crystal  symmetry  case  functional  lattice parameter a [Å]  b lattice parameter [Å]  c-axis length [Å]  average nearest-neighbor distance at the 2-coordinate dopant site [Å]  ΔV/V (per-atom volumes) [%]
CsNaCuP  P21/m  Sn_P defect, 1 in 8  DFT (r2SCAN)  6.614  5.342  6.745  2.515  3.285